[r2SCAN + transition-state theory with a kT/h prefactor] threefold-coordinated Si atom bonded to two O and one Si near the interface of SiO2 on Si0.75Ge0.25(110) strained to the in-plane lattice constant of Si, 1.4 Å into the amorphous SiO2 from interface 1, total charge 0, reaction: Si-H → H in one of that atom's back bonds (remark: one path at one site in one model; the bonds that change differ from those named; a lower spin state wasn't relaxed; the same calculation in HSE06 missed its lab check): log10 of the zero-point-corrected forward rate per second (at 125 °C) = -19.5, log10 of the zero-point-corrected forward rate per second (at 400 °C) = -6.0, log10 of the zero-point-corrected reverse rate per second (at 125 °C) = 2.4, log10 of the zero-point-corrected reverse rate per second (at 400 °C) = 6.9
[optB88-vdW//r2SCAN+rVV10] bare Cu(111) surface, reaction HfCp(NMe2)3 → Hf(C5H5)(NMe2)2* + NMe2* (HfCp(NMe2)3 = (cyclopentadienyl)tris(dimethylamido)hafnium) at a full inhibitor layer of trichloro(propyl)silane (bound by Si(nPr)Cl3 → SiC3H7Cl2* + Cl*; 2.0 per nm²), 1.48 nm² supercell (remark: not checked against measurements; a product has no bond to the surface, and might desorb; other bonds change too; the inhibitors move aside, over an unknown barrier): reaction energy (from the separated reactants to the adsorbed products) = -0.49 eV
[TASK] an O vacancy with added N near the interface of amorphous Al2O3 on amorphous InGaZnO4, 0.6 Å into the amorphous Al2O3 from interface 1 (remark: one site in one model; shallow levels aren't counted; includes a wider rearrangement of the stack): stable charge with the Fermi level at the VBM of amorphous InGaZnO4 = 3 e, stable charge with the Fermi level at the CBM of amorphous InGaZnO4 = -1 e
[r2SCAN + Boltzmann transport with a constant mean free path] La4Si4I3 (C2/m), r2SCAN structure, axes b < c < a (remark: not checked against measurements; without dispersion, so weakly bound layers or chains may lie too far apart): transverse orbital magnetoresistance Δρ/ρ (averaged over three axes, with field times mean free path at 100 T nm) = 3.9 %, transverse orbital magnetoresistance Δρ/ρ (averaged over three axes, with field times mean free path at 1000 T nm) = 98 %, longitudinal orbital magnetoresistance Δρ/ρ (averaged over three axes, with field times mean free path at 100 T nm) = 2.9 %, longitudinal orbital magnetoresistance Δρ/ρ (averaged over three axes, with field times mean free path at 1000 T nm) = 41 %
[binary-encounter-Bethe (BEB) theory on Hartree-Fock orbitals with an ωB97M-V threshold] gaseous NHBr2, name: dibromoamine (remark: not checked against measurements): peak total electron-impact ionization cross section = 9.89 Å², electron energy at the peak of the ionization cross section = 67 eV
[r2SCAN-D4/SMD//B3LYP-D4 with 12 explicit outer waters] H2PO2⁻ binding to [In(H2O)6]³⁺ in water (giving [In(H2PO2)(H2O)5]²⁺ + H2O), ligand, in any protonation state: hypophosphite (remark: the same calculation in ωB97M-V/SMD missed its lab check; the method's mean absolute error on like measurements is 1.9 log units): log10 of the binding constant at 25 °C = 4.3
[PBEsol + Boltzmann transport with a constant relaxation time] PtIn (C2/m, #12), r2SCAN-relaxed structure, b < c < a (remark: the same calculation in r2SCAN missed its lab check on Hall coefficients for a constant mean free path; so anisotropic that a polycrystal's value can lie far from the mean): ordinary weak-field Hall coefficient at 295 K (negative if electron-like) (averaged over directions) = 1.79 ×10⁻¹⁰ m³/C
[ωB97M-V without VV10//ωB97X-D3(BJ)] gaseous AuCl(C2H4), name: chloro(ethylene)gold: dipole moment = 6.15 D
[binary-encounter-Bethe (BEB) theory on Hartree-Fock orbitals with an ωB97M-V threshold] gaseous Ga(hfac), name: (hexafluoroacetylacetonato)gallium (remark: not checked against measurements): electron-impact ionization rate coefficient (Maxwellian electrons, kT = 2 eV) = 2.2e-16 m³/s, electron-impact ionization rate coefficient (Maxwellian electrons, kT = 3 eV) = 1.8e-15 m³/s, electron-impact ionization rate coefficient (Maxwellian electrons, kT = 5 eV) = 1.3e-14 m³/s, electron-impact ionization rate coefficient (Maxwellian electrons, kT = 10 eV) = 8.1e-14 m³/s
[PBEsol] Sc-substituted m-phase Hf0.5Zr0.5O2 (P21/c) with a Sc cation fraction of 12.5% and a compensating O-vacancy fraction of 3.12%, ε_xx = ε_yy = -2% referred to the polar phase's (001) plane, this phase's own lowest-energy orientation, one SQS realization, Hf14Zr14Sc4O62 (remark: not checked against measurements): shortest edge of the pseudocubic cell = 4.937 Å, middle edge of the pseudocubic cell = 5.105 Å, longest edge of the pseudocubic cell = 5.365 Å
[r2SCAN] a-InGaZnO (In:Ga:Zn = 4:2:3), O atom (bonded to 3 In and 1 Ga; to 2 In and 1 Ga without the defect; 2.85 Å from the defect) at an O vacancy (charge 0; the missing O was bonded to 1 In, 1 Ga and 1 Zn; nearest metals In at 1.4 Å, Zn at 1.9 Å, Zn at 2.7 Å, Ga at 3.1 Å and In at 3.4 Å) (remark: such values missed their lab check; a learned potential made the glass): quadrupole coupling C_Q of ¹⁷O = -2.88 MHz, field-gradient asymmetry η = 0.15
[HSE06 on r2SCAN+rVV10 geometries] nonpolar o-phase (Pbcn) ZrO2 (101) film with 5 layers of metal ions and vacuum on both sides, indices in the a, b, c = 5.0, 5.6, 5.2 Å setting, adsorbate-free (remark: not checked against measurements): energy of the crystal that it was cut from relative to the bulk monoclinic (P21/c) phase = 112.1 meV per cation
[PBEsol + Boltzmann transport with a constant mean free path] NiPdP (P-62m, #189), relaxed using the r2SCAN functional (remark: not checked against measurements): transverse orbital magnetoresistance Δρ/ρ (averaged over three axes, with field times mean free path at 100 T nm) = 2.0 %, transverse orbital magnetoresistance Δρ/ρ (averaged over three axes, with field times mean free path at 1000 T nm) = 52 %, longitudinal orbital magnetoresistance Δρ/ρ (averaged over three axes, with field times mean free path at 100 T nm) = 1.0 %, longitudinal orbital magnetoresistance Δρ/ρ (averaged over three axes, with field times mean free path at 1000 T nm) = 19 %
[PBE0-D3(BJ)//ωB97X-D3(BJ)] gas-phase abstraction Rh(Me-amd)(CO)2 + OH → Rh(CH3NC(CH3)NCH2)(CO)2 + H2O, Me-amd: N,N'-dimethylacetamidinate (remark: the same calculation in ωB97M-V missed its lab check on transition metals' reaction enthalpies): reaction enthalpy at 298 K = -134.5 kJ/mol
[rev-vdW-DF2 with spin-orbit coupling] GaS monolayer supported on a polar α-In2Se3-like Ga2S3 monolayer, 1×1 GaS on the octahedral side of a 1×1 polar layer, the latter strained to match with its dipole pointing away from the interface (remark: not checked against measurements): valence band maximum relative to the vacuum above (at 0.25 of the way from Γ to K) = -6.326 eV, share of the valence band maximum on layer 1 from the bottom = 12 %, share of the valence band maximum on layer 2 from the bottom = 88 %, conduction band minimum relative to the vacuum above (at Γ) = -5.152 eV, share of the conduction band minimum on layer 1 from the bottom = 96 %, share of the conduction band minimum on layer 2 from the bottom = 4 %
[HSE06-D3(BJ)//r2SCAN+rVV10] α-cristobalite SiO2(101) with 4.9 single Si-OH groups per nm², reaction O-SiMe3* + Si2Cl6 → O-Si(SiCl3)Cl2* + SiMe3Cl (inhibitor's displacement; following O-H* + SiMe3(NMe2) → O-SiMe3* + HNMe2; the grafted Si is bonded to one O of the surface; SiCl3 = trichlorosilyl), 1.63 nm² surface cell (remark: not checked against measurements): activation barrier (from the adsorbed state) = 3.01 eV, transition-state energy (relative to the separated reactants) = 2.25 eV, reverse barrier (from the adsorbed products) = 3.21 eV, overall barrier (largest rise from any state to a later one, desorption included) = 3.01 eV
[transition-state theory on r2SCAN+rVV10] a-Si3N4, reaction Si-N + H2 → Si-H + H-N of one molecule with one Si-N bond, at a typical 1.74 Å bond making Si–N–Si angles of 109° and 130°, target Si bonded to 4 N, leaving N to 3 Si (remark: not checked against measurements; a learned potential made the glass; the attacked bond doesn't fully break; no tunnelling or back reaction): log10 of the prefactor in s⁻¹ (including the zero-point term, 900 °C) = 12.6
[RPBE on rescaled PBEsol geometries] CoAl (Pm-3m, #221), free-standing (110) nanofilm (thickness 4.99 nm), d = 25 ML, current parallel to [1-10], T = 300 K (remark: not checked against measurements): ballistic conductance per width = 23.9 G₀/nm, ballistic conductance per cross-sectional area = 0.364 ×10¹⁵ S/m², ratio to the bulk's ballistic conductance per area = 0.869, ratio to the bulk's conductivity (at the same constant relaxation time) = 0.740
[ωB97M-V//ωB97X-D3(BJ)] gas-phase dissociation ZrCp2Cl⁻ → ZrCp2⁻ + Cl (remark: not checked against measurements; a ground state's spin is unsure): dissociation energy at 0 K = 5.49 eV
[r2SCAN] amorphous ternary oxide containing gallium and zinc in a mole ratio of 1 to 2, Zn atom (neighbours O at 1.97, 1.98, 2.01, 2.15 and 2.36 Å; nearest metal Zn at 2.76 Å; 4.82 Å from the defect) at interstitial H (charge 0; as a hydroxyl; nearest metals Ga at 2.4 Å, Zn at 2.5 Å, Ga at 2.6 Å, Zn at 2.7 Å and Zn at 2.8 Å) (remark: not checked against measurements; a learned potential made the glass; the isotropic part lacks core polarization; this form is never the stable one in HSE06): isotropic ⁶⁷Zn hyperfine coupling = 15.0 MHz, principal ⁶⁷Zn hyperfine value (smallest in size) = 14.2 MHz, principal ⁶⁷Zn hyperfine value (middle in size) = 14.6 MHz, principal ⁶⁷Zn hyperfine value (largest in size) = 16.0 MHz
[PBEsol] FCC Rh symmetric tilt grain boundary (Σ33, rotation axis [1-10], GB plane (441)) (remark: the same calculation in r2SCAN missed its lab check; a lower structure may exist; may depend on the cell's size): grain boundary energy = 1.522 J/m²
[r2SCAN + spin-orbit coupling + Boltzmann transport with a constant mean free path] HfV2H4 (I41/a), r2SCAN structure (remark: not checked against measurements): transverse orbital magnetoresistance Δρ/ρ (averaged over three axes, with field times mean free path at 100 T nm) = 1.2 %, transverse orbital magnetoresistance Δρ/ρ (averaged over three axes, with field times mean free path at 1000 T nm) = 40 %, longitudinal orbital magnetoresistance Δρ/ρ (averaged over three axes, with field times mean free path at 100 T nm) = 0.67 %, longitudinal orbital magnetoresistance Δρ/ρ (averaged over three axes, with field times mean free path at 1000 T nm) = 15 %
[r2SCAN] O interstitial defect in amorphous InGaZnO4, cooling rate = 270 K/ps, charge -2, as an oxide ion, with O bonded to Zn at 1.91 Å, In at 2.09 Å, In at 2.18 Å (remark: a learned potential made the glass): highest harmonic wavenumber of the defect's atoms, with the host held = 535 cm-1, Bader charge of that O = -1.25 e
[rev-vdW-DF2] C in place of one Pt atom 1.0 Å below the Si-terminated PtSi(011) surface, axes b < a < c, C relaxes off the site (remark: this method missed its lab check on pure metals): substitution energy (C taken from gaseous CH4 minus 2 H2, Pt returned to solid Pt) = 3.91 eV, segregation energy (from the like site 4.0 Å deep, negative if this site is favored) = 0.07 eV
[r2SCAN] Nb at an Ta site in a-Ta2N, mean value over the sites sampled (remark: not checked against measurements; a learned potential made the glass; sites were chosen for an easy hop of the host's atom): binding energy to a neighbouring Ta vacancy (positive if they attract) = 0.08 eV, barrier to hop into a neighbouring Ta vacancy = 0.57 eV, activation energy of the vacancy hop relative to Ta's own (barrier difference less binding) = -0.16 eV
[B2GP-PLYP-D3(BJ)//ωB97X-D3(BJ)] the gas-phase dissociative ionization e⁻ + Hf(SiMe3)Cl3 → HfCl3⁺ + SiMe3 + 2 e⁻ (remark: not checked against measurements): thermochemical threshold energy at 0 K = 10.55 eV
[RPBE-D3//r2SCAN+rVV10] Ta(NMe2)5 adsorbed on bare AlN(10-10), coverage 0.59 per nm², reacted: split into TaC8H24N4 (on Al and N) and C2H6N (on Al), 1 Ta-N bond opened (remark: not checked against measurements; other products may be lower): reactive adsorption energy from the gas (negative if exothermic) = -4.85 eV
[rev-vdW-DF2] hydroxylated (-111) surface of monoclinic HfO2 with 2.3 terminal OH/nm² and 2.3 bridging OH/nm², band of the O-C stretch of C bonded to Mo and O (the lower in wavenumber of 2 such; one mode per cell) at the reacting site after the step Mo(CO)6 → Mo(CO)5* + CO, cell area 1.3 nm² (remark: the product may have lower forms): mean length of the stretching bonds = 1.174 Å
[transition-state theory with Eckart tunneling on r2SCAN-D4//ωB97X-D3(BJ)] gas-phase reaction Al(CH3)3 + Si(OOH)(OSiH3)3 → Al(OOSi(OSiH3)3)(CH3)2 + CH4, second reactant: a molecular model of a hydroperoxide; surface modeled: silica (remark: not checked against measurements; another of the model's groups binds in the highest saddle, which may lie too low; overstated, as the saddle lies below the reactants): log10 of the rate constant in cm³ molecule⁻¹ s⁻¹ (100 °C, high-pressure limit) = -9.6, log10 of the rate constant in cm³ molecule⁻¹ s⁻¹ (200 °C, high-pressure limit) = -10.6, log10 of the rate constant in cm³ molecule⁻¹ s⁻¹ (300 °C, high-pressure limit) = -11.6, log10 of the rate constant in cm³ molecule⁻¹ s⁻¹ (400 °C, high-pressure limit) = -12.2
[transition-state theory with Eckart tunneling on PBE0-D3(BJ)//ωB97X-D3(BJ)] IrF6 + HI → IrF5I + HF (gas-phase protonolysis) (remark: the same calculation in ωB97M-V missed its lab check on rates; overstated, as the saddle lies below the reactants; strong spin-orbit coupling is left out): log10 of the rate constant in cm³ molecule⁻¹ s⁻¹ (100 °C, high-pressure limit) = -14.6, log10 of the rate constant in cm³ molecule⁻¹ s⁻¹ (200 °C, high-pressure limit) = -14.0, log10 of the rate constant in cm³ molecule⁻¹ s⁻¹ (300 °C, high-pressure limit) = -13.6, log10 of the rate constant in cm³ molecule⁻¹ s⁻¹ (400 °C, high-pressure limit) = -13.2
[r2SCAN on HSE06 geometries] 4H-SiC (P63mc), Y on Si's site, 4H polytype, charge 0, spin 1/2, on the quasi-cubic site of Si, about Cs symmetry, nucleus: Y with 5 C at 2.20 to 2.91 Å, part of the defect, 2.23 Å from the atom with the most spin (remark: the isotropic part lacks core polarization): isotropic ⁸⁹Y hyperfine coupling a = -7.66 MHz, axial ⁸⁹Y hyperfine coupling b (A∥ = a + 2b) = -13.1 MHz
[ωB97M-V/SMD//B3LYP-D4] Si-O bond breaking by HF (aqueous, SiO_xN_y cluster model Si(NHSiH3)(OSiH3)(OH)-OSiH3), plus 3 explicit H2O, etchant conc. 1 M, proceeding associatively (remark: this method missed its lab check): electronic energy of the reactant complex relative to the separated reactants = -26.9 kJ/mol, electronic energy of the first transition state relative to the separated reactants (Si-F forms) = -10.9 kJ/mol, electronic energy of the first intermediate relative to the separated reactants (adduct) = -33.2 kJ/mol, electronic energy of the second transition state relative to the separated reactants (H transfer) = -28.5 kJ/mol, electronic energy of the second intermediate relative to the separated reactants (adduct) = -31.6 kJ/mol, electronic energy of the third intermediate relative to the separated reactants (adduct) = -31.1 kJ/mol